Task: estimate the r²SCAN+rVV10 result for C4H10O2SSn (Pnma).
Answer: electron effective mass mn* (density of states) 0.58 m_e, 300 K effective density of conduction-band states NC 1.1e+19 cm⁻³, energy offset of the second conduction band from the first 0.28 eV, hole mass 3.7 m_e, hole density-of-states effective mass 6.3 m_e and effective density of states at the valence band edge at room temperature 4e+20 cm⁻³

Q: What does r²SCAN give for HfWSi (Pnma, #62)?
A: The abs. cross section per particle volume (small sphere in water, 400–700 nm) is 12 μm²/μm³ and the abs. cross section per particle volume (small sphere in water, 700–1350 nm) is 5.2 μm²/μm³.

Q: What does r²SCAN+rVV10 give for RbCuPaS3 (Cmcm, #63)?
A: The distance to the convex hull is 0.0 meV per atom, the cohesive energy of the solid is 5.04 eV atom⁻¹, the crystal density is 5.28 g/cm^3 and the formation energy with SOC is -1.528 eV atom⁻¹.

Task: estimate the HSE result for SnP2Se3S3 (R3).
Answer: theoretical lowest direct bandgap 1.68 eV, theoretical band gap with SOC 1.51 eV and theoretical lowest direct energy gap with spin–orbit effects 1.56 eV

Q: What does r²SCAN give for Cs3Au3Ga (C2/m, #12)?
A: The Cs 5p orbital occupancy per atom is 6.0, the barycentre of the filled part of the Cs 5p band referenced to the Fermi energy is -10.37 eV, the Au 5d orbital occupancy per atom is 9.8, the barycentre of the filled part of the Au 5d band referenced to the Fermi energy is -4.22 eV, the Ga 4s orbital occupancy per atom is 1.6 and the barycentre of the filled part of the Ga 4s band referenced to the Fermi energy is -6.03 eV.

Q: What does r²SCAN give for ScHfGe (P4/nmm, #129)?
A: The Fermi-level density of states is 0.55 per eV per atom.

Q: What does r²SCAN give for ScPSe (P4/nmm)?
A: The Im ε_inter at ħω = 3 eV is 13 and the Im ε_inter at ħω = 5 eV is 11.

Task: estimate the r²SCAN result for Sr2CaUN4 (P2/m, #10).
Answer: shortest U–N bond length 2.05 Å, shortest Ca–N bond length 2.46 Å and shortest Sr–N bond length 2.57 Å